Calculated properties

At the r2SCAN level, aluminum-site silicon in tetragonal CoPtNi2Al4 (space group I4/mmm, #139) (1 in every 16 substituted) shows a DOS near E_F (about ±0.4 eV) of 0.349 states/eV per atom, a near-E_F spin polarization of -9.84 %, a total magnetization of the cell of 6.024 μ_B and a largest atomic spin magnetic moment of 1.296 μ_B.

According to GAM, tin-site gallium in monoclinic Ca3Pd4Sn2 (space group C2/m, #12) (1 in every 8 substituted) has a DOS near E_F (about ±0.4 eV) of 0.499 states/eV per atom.

At the LDA level, As substituting for S (site 4 of 4) in TaWS4 (space group R3m) (1 in 16) shows a DOS near E_F (about ±0.4 eV) of 0.364 states/eV per atom.

According to HSE06, a neutral Zn vacancy (next to 1 Ag, 1 Hf and 12 Zn) in HfAgZn14 (space group Amm2) (32-atom cell) has a DOS near E_F (about ±0.4 eV) of 0.263 states/eV per atom.

At the PBEsol level, tetragonal NiPtS2 (space group I4122, #98) shows a DOS near E_F (about ±0.4 eV) of 0.454 states/eV per atom and a mixing energy relative to PtS and NiS in the P42/mmc structure of 17.09 meV atom⁻¹.

At the LDA level, rhombohedral Cu4Al3 (space group R-3, #148) shows a DOS near E_F (about ±0.4 eV) of 0.202 states/eV per atom.

According to r²SCAN+SOC, Sc7WSi16 (space group C2) (middle pair) has a DOS near E_F (about ±0.4 eV) of 0.305 states/eV per atom.

According to LDA, tetragonal SrMgPdSi2 (space group I-4m2, #119) has a DOS near E_F (about ±0.4 eV) of 0.353 states/eV per atom.

According to r²SCAN+SOC, titanium-site gallium in tetragonal Ti2Ag (space group I4/mmm, #139) (1 in every 18 substituted) has a DOS near E_F (about ±0.4 eV) of 0.696 states/eV per atom.

At the HISS level, aluminum-site germanium (5-fold site) in orthorhombic CaZn2Al2 (space group Cmme, #67) (1 in every 12 substituted) shows a DOS near E_F (about ±0.4 eV) of 0.270 states/eV per atom.

According to vdW-DF-cx, a neutral Cu-on-Cr antisite in CuZnCr4S8 (space group I-4m2) (28-atom cell) has a DOS near E_F (about ±0.4 eV) of 0.419 states/eV per atom, a near-E_F spin polarization of 65.50 %, a total magnetization of the cell of 17.05 μ_B and a largest atomic spin magnetic moment of 2.751 μ_B.

At the optPBE-vdW level, a neutral nitrogen vacancy (next to 2 Ti and 4 Zr) in monoclinic Zr2TiN2 (space group C2/m, #12) (30 atoms per supercell) shows a DOS near E_F (about ±0.4 eV) of 0.511 states/eV per atom.

According to MS0, a neutral cerium vacancy in tetragonal CeNi2P2 (space group I4/mmm, #139) (25 atoms per supercell) (remark: doubtful: the average over energy may be far from the value at the Fermi level itself, and can even change the other way) has a DOS near E_F (about ±0.4 eV) of 0.927 states/eV per atom.

According to LDA, Mn substituting for Cr in TaCr2 (space group Fd-3m) (1 in 16) has a DOS near E_F (about ±0.4 eV) of 1.144 states/eV per atom.

At the WC level, tetragonal Ag2CuTiS4 (space group I-42m, #121) (remark: doubtful: the average over energy may be far from the value at the Fermi level itself, and can even change the other way) shows a DOS near E_F (about ±0.4 eV) of 0.540 states/eV per atom.

According to HSE06, a neutral calcium vacancy (next to 8 Ca and 6 Sr) in tetragonal Sr3Ca4 (space group I4/mmm, #139) (35 atoms per supercell) has a DOS near E_F (about ±0.4 eV) of 1.074 states/eV per atom.

At the HSE06 level, La4Co2PdAuC2 (space group I4/mmm) shows a DOS near E_F (about ±0.4 eV) of 0.417 states/eV per atom, a Hill-averaged shear modulus G_H of 39.22 GPa, a VRH-averaged elastic modulus E of 104.2 GPa, a highest zone-center phonon frequency of the computed cell of 736.6 cm-1, a polycrystalline Poisson's ratio ν (Hill average) of 0.328 and a longitudinal sound speed in the polycrystalline material of 4.352 km/s.

At the vdW-DF3-opt2 level, Pb substituting for Ir in Nb3Ir (space group Pm-3n) (1 in 8) shows a DOS near E_F (about ±0.4 eV) of 0.853 states/eV per atom.

According to HSE06, Ag substituting for Rh in TiRh3 (space group Pm-3m) (1 in 24) has a DOS near E_F (about ±0.4 eV) of 0.541 states/eV per atom.

According to r2SCAN, tantalum-site zirconium (site 1 of 4) in tetragonal Ta5Mo3 (space group I4mm, #107) (1 in every 20 substituted) has a DOS near E_F (about ±0.4 eV) of 0.897 states/eV per atom.

According to r2SCAN, Ni substituting for Cu (next to 6 Cu, 3 Mg and 3 Sr) in SrMg3Cu8 (space group P3m1) (1 in 24) has a DOS near E_F (about ±0.4 eV) of 0.349 states/eV per atom.

According to r2SCAN, oxygen-site chlorine (next to 4 Sr) in tetragonal Sr2Ru2O7 (space group I41/amd, #141) (1 in every 28 substituted) (remark: doubtful) has a DOS near E_F (about ±0.4 eV) of 0.309 states/eV per atom, a near-E_F spin polarization of -36.29 %, a total magnetization of the cell of 15 μ_B and a largest atomic spin magnetic moment of 1.693 μ_B.

According to HSE06, arsenic-site silicon (5-fold site) in tetragonal HfZrGe2As2 (space group P4mm, #99) (1 in every 8 substituted) has a DOS near E_F (about ±0.4 eV) of 0.269 states/eV per atom.

According to GAM, lanthanum-site strontium in orthorhombic La2Zn3GaGe4 (space group C222, #21) (1 in every 6 substituted) has a DOS near E_F (about ±0.4 eV) of 0.421 states/eV per atom.